Calculated properties

Calculations on a surface Mo atom (bonded to 10 Mo, and to O of the adsorbate; level with the adsorbate-free surface's top heavy atom; one of 3 alike) beside intact adsorbed EtCOOH on bare Mo(110) surface (θ = 0.89 nm⁻²) with r2SCAN+rVV10 yield a Mo-Mo bond length (min) of 2.63 angstrom, a largest bond length d(Mo–Mo) of 3.17 angstrom and a Mo–O bond length to the adsorbate of 2.18 angstrom.